* rutile SnO2 in P4_2/mnm, no. 136, magnesium at an interstitial site, net charge +2 e: DFT-r2SCAN on-site force constant of Mg along the softest direction 5.4 eV/Å², on-site force constant of Mg along the intermediate principal axis 13.1 eV/Å², maximum principal value of the onsite force-constant tensor Φ_ii of the magnesium atom 31.9 eV/Å²